Computed values

| Crystal | Space group | Case | Theory | Result |
|---|---|---|---|---|
| HfTiMn2Ir2Al2 | P-4m2 | - | r²SCAN | (V_xx − V_yy)/V_zz at the Hf site 0.13 |
| Mn4CoRu | Cmmm, No. 65 | - | r²SCAN | Curie temp. 1140 K; mean-field ordering temperature 1530 K; Curie–Weiss θ -1160 K |
| 3R-tungsten(IV) selenide | - | Ni-on-W substitution (NiW) | HSE | ε(0/−) − E_v 0.71 eV; E_c − ε(0/−) 0.83 eV; ε(−/2−) − E_v 1.07 eV; E_c − ε(−/2−) 0.47 eV; ε(2−/3−) − E_v 1.50 eV; E_c − ε(2−/3−) 0.04 eV |
| Ti4IrZn | C2/m, No. 12 | - | r²SCAN | main component V_zz of the EFG tensor at Ir -10.7 ×10²¹ V/m²; (V_xx − V_yy)/V_zz at the Ir site 0.00; size of the Ir NMR quadrupolar coupling C_Q 212 MHz; highest pure quadrupole resonance frequency of iridium 106 MHz |
| rubidium lanthanum tungstate | C2/m, No. 12 | W-on-La antisite (WLa) | r2SCAN with HSE06 band edges | ε(0/2−) − E_v 4.28 eV; E_c − ε(0/2−) 0.92 eV; ε(2−/3−) − E_v 4.93 eV; E_c − ε(2−/3−) 0.27 eV |
| AuV2O6 | P-1 | 197Au Mössbauer spectrum | r²SCAN | QS(Au) 0.93 mm/s; main component V_zz of the EFG tensor at Au 8.33 ×10²¹ V/m²; (V_xx − V_yy)/V_zz at the Au site 0.57 |
| La4FeRu3As4O4 | P-42m, No. 111 | - | r2SCAN with spin–orbit coupling | orbital moment μ_L of Fe for spins parallel to the c axis 0.044 μ_B |
| La8Pd4O21 | P63cm, No. 185 | - | HSE | computed energy band gap 0.25 eV |